Calculated properties

We ran DFT (r2SCAN) on a neutral Se vacancy (next to 3 Hf, 3 Se and 1 Zr) in HfZrSe4 (space group R-3m) (24-atom cell, from the pure elements) and found that its formation energy is -0.2 eV. When a Ga2Al3As5(11-20) slab (space group Cm) (8.0 Å film) is calculated with hybrid DFT (HSE06), the calculated minimum vertical band gap is 2.185 eV.